Relaxed structures from a DFT study of Cu on Ga's site near the interface of amorphous Al2O3 on amorphous InGaZnO4

They can include metastable forms and reference structures, such as a clean host or a free molecule. Learned potentials proposed many of the starting structures, and made any amorphous part.

A periodic cell (Al104CuGa39In40O316Zn40, charge -1, net moment 1 μB), relaxed in HSE06:
540
Lattice="11 11 0 -11 11 0 0 0 25.6374" pbc="T T T"
O -3.431 9.472 0.217
O 0.23 9.919 0.187
O 0.243 20.88 0.214
Ga -2.665 3.725 0.257
O 7.56 9.451 0.263
O 5.543 7.183 0.388
In 2.554 3.934 0.47
Cu -2.59 14.511 0.521
In 2.594 14.971 0.471
O -5.293 7.199 0.646
Zn -4.083 11.256 0.619
Zn -7.457 11.57 0.644
Zn 3.538 11.562 0.648
Zn 6.882 11.224 0.66
In -1.606 9.069 1.046
Ga -5.365 16.297 0.963
Ga -5.301 5.318 1.068
O -2.037 5.311 1.062
In -0.064 6.132 1.132
In -7.424 7.523 1.054
In 3.513 7.526 1.057
O 1.362 7.735 1.088
O 1.376 18.694 1.114
In -1.596 20.056 1.06
O 5.838 14.244 1.19
O -5.185 14.254 1.154
O -1.927 16.135 1.195
In -0.05 17.093 1.163
O 3.787 5.401 1.267
O 3.847 16.408 1.273
O -1.918 2.671 1.605
Zn -0.008 2.863 1.606
O -7.666 9.824 1.572
O 3.322 9.824 1.565
O -7.98 13.206 1.633
O 3.085 13.23 1.628
Zn 0.063 13.876 1.641
O 0.372 0.925 1.707
O 0.523 11.893 1.726
Zn -9.545 9.65 1.799
Zn 1.432 9.754 1.797
O -1.761 13.397 1.827
O 0.888 4.468 2.185
O 0.999 15.462 2.184
O -5.164 11.303 2.328
O 5.799 11.294 2.33
O -1.352 7.516 2.509
O -2.196 10.531 2.5
O 8.795 10.547 2.492
Ga -5.176 13.127 2.54
O -1.365 18.511 2.518
Ga 5.803 13.115 2.571
O -4.647 16.63 2.769
O -4.624 5.58 2.864
Zn -2.561 5.786 2.913
Zn -2.584 16.744 2.925
O 4.298 7.718 3.036
Ga -0.662 11.368 3.021
O -6.718 7.711 3.065
Ga 10.362 11.277 3.079
In -6.731 9.891 3.447
In 4.257 9.888 3.446
Ga -8.149 13.024 3.431
Ga 2.843 13.024 3.422
Zn -2.149 2.857 3.503
O 0.381 9.742 3.472
O 0.405 20.707 3.479
Zn -2.126 13.851 3.633
O 1.072 6.727 3.685
O 1.059 17.703 3.711
O -3.861 13.087 3.839
O 7.162 13.052 3.817
Ga 1.355 4.882 3.949
Ga -0.247 7.993 3.922
O -6.399 13.683 3.851
O 4.599 13.67 3.888
Zn -6 15.691 3.91
Ga -0.267 18.957 3.939
Zn 4.999 15.679 3.98
Ga 1.373 15.866 3.976
In -3.626 10.915 4.123
In 7.37 10.909 4.129
O -8.095 11.352 4.133
O 2.906 11.357 4.129
Zn 2.888 7.126 4.243
O -1.709 4.547 4.258
In -4.994 7.339 4.282
In 6.004 7.338 4.272
O -1.698 15.562 4.314
Zn 2.875 18.122 4.258
O 1.658 3.016 4.37
O -4.987 9.395 4.404
O 6.009 9.395 4.404
O 1.65 14.002 4.378
O -0.877 1.452 4.472
O 3.22 5.192 4.535
O -0.853 12.423 4.527
O 3.22 16.187 4.578
O -3.124 6.907 5.017
Zn -9.398 10.175 5.023
Zn 1.582 10.185 5
O -3.131 17.917 5.015
O -8.037 8.829 5.128
O 2.96 8.838 5.107
O -2.294 10.074 5.532
O 8.736 10.078 5.502
Ga -5.277 13.425 5.469
Ga 5.697 13.409 5.509
O -4.842 15.243 5.495
O 6.165 15.21 5.532
Zn 0.133 2.972 5.667
O -0.384 8.117 5.72
Zn 0.14 13.954 5.694
O -0.392 19.106 5.733
O 0.865 4.922 5.87
In -2.763 5.014 5.947
O -4.427 11.889 5.939
O 6.571 11.884 5.944
O 0.868 15.913 5.901
In -2.782 16.035 5.972
O -5.948 6.849 6.125
O 5.046 6.86 6.114
In 2.8 4.036 6.34
In 2.795 15.044 6.389
In -1.224 11.521 6.494
In 9.773 11.546 6.468
In -2.354 8.227 6.563
O -6.845 13.332 6.565
O 4.141 13.33 6.599
In -2.36 19.238 6.563
Zn 0.28 6.555 6.695
O -10.189 10.736 6.718
O 0.834 10.737 6.726
Zn 0.266 17.546 6.718
In -7.137 8.307 6.929
In 3.856 8.314 6.916
O -1.258 2.602 7.028
Zn 2.74 11.942 7.107
Zn -8.242 11.955 7.102
O -1.255 13.587 7.059
O 1.501 2.54 7.178
O 1.503 13.541 7.204
O -6.85 10.405 7.293
O 4.155 10.403 7.29
Zn -5.367 5.406 7.382
O -1.604 6.311 7.36
Zn -5.385 16.416 7.375
O -1.623 17.325 7.382
O 1.734 7.707 7.605
O 1.719 18.708 7.618
In -4.619 10.823 7.662
In 6.373 10.826 7.671
O -3.566 4.438 7.781
O -3.942 8.817 7.816
O 7.066 8.827 7.82
O -3.585 15.432 7.79
Ga 0.827 9.317 7.925
Ga 0.821 20.326 7.929
O 3.983 4.501 7.981
O 3.995 15.501 8.02
O 8.446 11.431 8.137
O -2.555 11.419 8.163
In -2.906 13.558 8.511
In 8.092 13.558 8.493
Ga -6.574 13.732 8.539
Ga 4.416 13.719 8.571
O -0.857 9.064 8.658
O -4.911 12.892 8.653
O 6.089 12.895 8.669
O -0.861 20.078 8.675
In 0.26 3.02 8.812
In 0.243 14.017 8.823
Zn -2.43 5.511 9.003
O -6.809 8.338 9.023
O 4.2 8.337 9.015
Zn -2.456 16.514 9.021
O -7.662 12.187 9.117
O 3.339 12.168 9.119
Ga -7.112 10.238 9.182
Ga 3.891 10.231 9.181
O -5.085 6.118 9.275
O 5.915 6.123 9.276
O -9.021 9.789 9.355
O 1.984 9.775 9.357
O -0.025 1.107 9.579
O -1.562 3.78 9.62
Zn 2.271 7.609 9.573
In -4.712 8.145 9.643
In 6.293 8.148 9.65
O -0.025 12.097 9.576
O -1.563 14.797 9.639
Zn 2.253 18.605 9.581
O -5.302 10.39 9.782
O 5.701 10.386 9.784
O 1.691 3.907 9.998
In -1.625 10.923 9.996
In 9.382 10.908 9.958
O 1.664 14.897 10.029
Ga -1.006 7.904 10.149
O -2.659 7.046 10.225
Zn -9.322 11.523 10.172
Zn 1.679 11.515 10.16
O -2.672 18.062 10.236
Ga -1.014 18.91 10.167
Ga 4.717 5.304 10.387
O 0.503 6.935 10.394
O -6.466 14.449 10.357
O 4.508 14.437 10.384
Ga 4.694 16.296 10.361
O 0.488 17.932 10.406
Zn -4.857 12.243 10.551
Zn 6.146 12.23 10.568
O -2.903 12.498 10.599
O 8.1 12.468 10.594
O 3.231 6.445 10.773
O 3.22 17.435 10.765
Ga 2.887 3.028 11.171
Ga 2.86 14.027 11.209
O -1.244 9.367 11.317
O -1.249 20.382 11.327
In 1.24 5.349 11.588
In 1.185 16.329 11.614
In -1.81 2.824 11.713
O -8.813 12.441 11.743
O 2.193 12.411 11.741
In -1.798 13.837 11.748
O -5.11 8.488 11.941
O -7.624 9.37 11.869
O 3.384 9.363 11.895
O -5.551 5.933 12.021
O 5.453 5.941 12.041
Zn -3.454 6.255 11.964
Ga -6.777 7.522 11.984
Ga 4.234 7.529 12.007
O 5.898 8.496 11.965
Zn -3.449 17.271 11.987
O -0.052 3.708 12.169
O -5.746 12.221 12.235
O 5.28 12.219 12.263
O -0.049 14.691 12.267
O -2.855 4.507 12.408
Zn -6.008 10.335 12.411
Zn 4.991 10.338 12.447
O -2.884 15.511 12.399
O 2.868 4.274 12.493
O 2.841 15.276 12.525
O -0.856 12.083 12.81
O -0.835 1.153 12.856
Ga 0.99 1.312 13.128
Ga -1.198 8.916 13.112
Ga 0.967 12.244 13.098
Ga -1.204 19.935 13.124
O -2.705 7.747 13.203
O -2.699 18.754 13.221
O 0.552 8.249 13.44
Ga -8.71 9.123 13.36
Ga 2.291 9.101 13.38
Zn 4.365 15.903 13.438
O 0.552 19.287 13.446
Zn 4.349 4.918 13.467
O 3.287 7.334 13.543
O 3.28 18.357 13.523
O 0.578 16.619 13.649
O 0.617 5.584 13.656
Ga -5.065 13.039 13.694
Ga 5.949 13.044 13.727
Ga -4.316 8.426 13.755
Ga 6.693 8.435 13.783
O -3.215 13.175 13.781
O 7.802 13.193 13.828
Al 0.008 3.986 13.915
O 1.534 10.73 13.973
O -9.445 10.776 13.954
O -5.126 14.839 14.024
O 5.891 14.85 14.02
Al -3.224 4.058 14.074
O -4.759 10.176 14.066
O 6.255 10.186 14.088
Al -3.239 15.049 14.063
Al 0.076 14.99 14.056
O 1.048 13.54 14.342
O 1.043 2.646 14.369
O -1.494 9.919 14.6
O 9.49 9.93 14.613
Al 0.665 6.95 14.669
Al 0.65 17.98 14.666
In -1.694 12.055 14.796
In 9.31 12.055 14.828
O -1.544 14.797 14.834
O -1.505 3.866 14.855
O -3.521 5.57 15.047
O -3.518 16.57 15.039
O -7.889 9.225 15.125
O 3.118 9.21 15.139
O -5.244 7.599 15.217
O 5.754 7.597 15.233
Al -7.346 7.497 15.335
O 4.153 5.695 15.394
Al 3.662 7.497 15.367
O -5.687 12.443 15.374
O 5.33 12.449 15.406
O 4.142 16.689 15.355
O -0.792 7.205 15.604
O -0.793 18.233 15.626
Al -9.039 10.439 15.699
Al 1.96 10.408 15.729
Al -4.821 10.921 15.666
Al 6.196 10.925 15.692
O 1.986 17.761 15.744
Al -5.159 5.661 15.834
O 1.992 6.754 15.759
Al -5.144 16.674 15.845
O 3.083 3.422 15.9
O 3.094 14.394 15.869
Al -1.147 8.944 16.046
Al 1.407 2.551 16.139
Al -2.354 6.47 16.076
Al 1.427 13.514 16.099
O 0.684 15.259 16.107
Al 2.467 16.04 16.097
Al -2.359 17.484 16.07
Al -1.17 19.967 16.081
Al 2.503 5.074 16.19
O -3.18 11.293 16.209
O 7.835 11.293 16.244
O -8.76 12.017 16.327
O 2.256 11.989 16.34
O -0.458 1.885 16.432
O 0.721 4.279 16.43
O -2.788 8.232 16.38
O 8.187 8.237 16.366
O 0.47 9.62 16.429
O -0.452 12.863 16.447
Al -6.393 13.75 16.433
O 0.466 20.664 16.387
Al 4.596 13.733 16.471
Al -1.149 3.575 16.697
Al -1.156 14.564 16.654
O -5.469 9.738 16.787
O 5.538 9.745 16.793
O -5.226 15.078 16.785
O 5.753 15.08 16.797
Al -4.478 8.208 16.921
Al 6.509 8.212 16.945
O -2.079 5.12 17.21
O -2.903 13.773 17.209
O 8.082 13.78 17.235
O -2.06 16.121 17.183
O -7.039 7.656 17.291
O 4.003 7.67 17.345
O -4.34 6.383 17.356
O -4.32 17.374 17.371
Al -3.707 4.285 17.636
Al -3.682 15.282 17.615
O 2.719 10.134 17.692
O -8.28 10.155 17.68
Al -6.813 9.302 17.837
Al -3.098 12.128 17.765
Al 7.893 12.135 17.799
Al 4.217 9.333 17.881
O -6.702 12.909 17.934
O 2.531 16.211 17.862
O 2.615 5.253 17.955
O 4.278 12.902 17.982
O 1.534 2.539 18.133
O 1.542 13.574 18.074
Al 0.976 20.567 18.097
Al 1.005 9.543 18.154
Al -8.37 12.044 18.165
Al 2.624 12.028 18.19
Al 2.74 17.871 18.339
O -0.722 3.474 18.543
Al 1.126 4.329 18.516
Al 2.849 6.898 18.479
O -0.683 14.495 18.49
O -0.818 20.061 18.549
O 1.423 7.905 18.635
O -0.773 9.07 18.636
O -4.512 11.514 18.639
Al -0.113 12.784 18.636
Al 1.16 15.299 18.628
O 1.375 18.933 18.567
Al -0.113 1.783 18.714
O -4.266 8.484 18.7
O 6.753 8.489 18.714
O 6.48 11.531 18.665
O -1.671 11.788 18.736
O 0.872 11.215 18.829
O 9.33 11.789 18.758
O 0.083 5.735 18.873
O -10.143 11.176 18.863
O 0.115 16.725 18.886
Al -3.798 6.775 19.135
Al -3.789 17.796 19.139
Al -1.552 5.026 19.242
Al -1.539 16.012 19.23
O -3.538 4.728 19.337
O -2.07 6.816 19.341
Al -0.307 7.407 19.295
O -3.493 15.654 19.324
O -2.056 17.796 19.333
Al -0.307 18.408 19.275
Al 5.095 12.446 19.525
Al -5.889 12.471 19.468
O -6.458 9.327 19.616
O 4.576 9.465 19.609
Al 9.481 10.271 19.647
Al -1.53 10.295 19.667
Al -4.628 9.943 19.782
Al 6.356 9.934 19.826
O -7.657 11.849 19.883
O 3.469 17.736 19.947
O 3.335 11.815 19.951
O 3.555 6.737 20.105
O 1.822 4.266 20.329
O -5.055 6.383 20.333
O 1.907 15.25 20.322
O 6.029 6.315 20.359
O 0.448 12.939 20.449
O -5.033 13.758 20.446
O 5.947 13.835 20.431
O 0.414 1.876 20.499
O 8.001 10.13 20.496
O -3.023 10.155 20.497
Al -6.154 7.758 20.731
Al -10.049 11.164 20.747
Al 0.94 11.222 20.719
Al -4.801 15.549 20.748
O 1.922 9.713 20.766
Al 6.143 15.636 20.778
O -8.947 9.738 20.853
O -5.444 11.314 20.869
O -1.24 4.688 20.971
O 0.062 7.437 21.025
Al 3.646 10.274 20.969
Al -7.251 10.436 20.955
O 5.693 11.388 20.956
O -1.203 15.668 20.958
O 0.108 18.451 20.995
Al 2.927 5.428 21.087
O -0.61 10.44 21.109
Al 2.96 16.476 21.061
O -0.574 21.325 21.092
Al 4.972 7.512 21.173
Al 1.274 3.014 21.447
O -4.798 8.757 21.438
O 6.233 8.783 21.486
Al 1.324 14.022 21.459
O 4.353 4.516 21.662
Al 6.619 12.739 21.741
O 4.383 15.577 21.655
Al 0.056 5.756 21.831
Al 1.593 8.172 21.753
Al -4.417 12.612 21.816
Al 0.076 16.767 21.828
Al 1.655 19.156 21.766
O -7.373 8.274 21.993
O 3.576 8.505 21.97
Al -3.427 9.61 22.128
Al 7.625 9.636 22.137
O 1.853 17.309 22.146
O 1.838 6.318 22.165
O -2.783 13.303 22.212
O 8.253 13.36 22.222
O -3.838 4.847 22.306
O -3.822 15.839 22.268
Al -2.149 4.191 22.418
O -8.352 13.395 22.445
Al -2.154 15.172 22.376
O 1.011 11.454 22.524
O 2.702 13.453 22.483
O 0.477 4.002 22.643
O -10.029 11.398 22.56
O 0.571 15.049 22.636
O 3.866 10.959 22.738
O -7.151 10.928 22.762
Al -0.42 10.263 22.877
Al -6.897 14.274 22.888
Al 4.154 14.342 22.9
Al -0.405 21.187 22.881
O 5.079 6.772 22.99
O -1.961 9.077 22.985
O -4.047 11.074 22.993
O -1.947 20.043 23.005
O -1.223 5.939 23.094
O 7.155 11.154 23.086
O -5.415 13.347 23.117
O 5.595 13.306 23.119
O -1.207 16.944 23.078
O 0.73 8.863 23.261
Al -8.564 11.824 23.304
Al 2.472 11.863 23.284
O 0.746 19.803 23.277
O -5.975 6.472 23.603
Al -6.861 7.935 23.625
Al 4.123 8.156 23.6
Al -4.537 16.819 23.571
Al -4.438 5.763 23.708
Al -1.732 7.464 23.748
Al -5.667 10.86 23.742
Al 5.394 11.009 23.653
Al 8.546 12.528 23.791
Al -1.751 18.428 23.768
Al -2.27 12.794 23.855
O -1.628 14.515 24.029
O -1.707 3.553 24.179
O -3.43 7.163 24.182
O 5.399 9.27 24.203
O 9.949 11.48 24.167
O -1.009 11.552 24.159
O -3.477 18.157 24.155
Al 0.067 3.905 24.318
O -5.654 9.145 24.252
Al 0.091 14.938 24.298
O -7.041 14.393 24.643
O 2.822 8.082 24.73
O 4.078 14.483 24.661
O 2.822 19.049 24.76
O 2.138 11.549 24.942
O -4.681 15.667 24.904
Al 1.012 8.412 24.994
O -8.884 11.512 24.963
Al -5.265 13.748 24.988
Al 5.722 13.683 25.044
Al 1.023 19.355 25.009
O -4.328 4.595 25.084
Al 6.543 8.278 25.136
O 0.967 5.105 25.221
O -0.752 7.66 25.218
Al -4.451 8.228 25.179
O -5.795 11.839 25.227
O 5.196 11.852 25.226
O -3.461 12.975 25.197
O 7.491 12.96 25.179
O 1.001 16.127 25.217
O -0.777 18.626 25.245
O 0.54 2.54 25.316
O 0.546 13.575 25.337
Al 0.398 0.717 25.468
Al 0.43 11.752 25.466
